Computed values

Q: What does PBEsol give for wakefieldite (YVO4) (temperature: 600)?
A: The lattice thermal conductivity along c at 600 K by the Boltzmann equation in PBEsol is 5.27 W/(m K).